Formula	Space group	System	Functional	Remark	Result
ZnO	-	Ir_Zn center, charge +2, spin 1/2, about Cs symmetry	HSE	sensitive to the k-mesh	summed spin population Σρ(Ir) 0.64 electrons; summed spin population Σρ(O) 0.33 electrons; summed spin population Σρ(Zn) 0.03 electrons
rutile TiO2	P42/mnm	Ir on Ti's site, charge 0, spin 1/2, about C2h symmetry	PBEsol on HSE06 geometries	-	summed spin population Σρ(Ir) 0.53 electrons; summed spin population Σρ(O) 0.43 electrons; summed spin population Σρ(Ti) 0.04 electrons